Calculations on an O atom (bonded to 2 In and 1 Ga; 1.85 Å from the defect) at an O vacancy holding two H (charge +2; as one H on metal and a hydroxyl; the missing O was bonded to 2 In and 2 Ga; nearest metals Ga at 1.8 Å, In at 2.0 Å, Ga at 2.4 Å, In at 2.6 Å and In at 3.7 Å) in amorphous InGaZnO4 generated with a cooling rate of 270 K/ps with LAK on r2SCAN geometries (remark: such values missed their lab check; a learned potential made the glass) yield a ¹⁷O quadrupolar coupling constant C_Q of 3.32 MHz.

Calculations on a substitutional Al atom neighboring a substitutional Pt atom in Si (charge 0, spin 1/2, about C1 symmetry, nucleus: Si with 4 Si at 2.35 to 2.36 Å, 3.78 Å from the atom with the most spin) with DD-PBE0 on HSE06 geometries (remark: the isotropic part lacks core polarization) yield an isotropic ²⁹Si hyperfine parameter A_iso of -15.3 MHz and an axial spin-dipolar term b of the ²⁹Si A-tensor (A∥ = a_iso + 2b) of -3.50 MHz.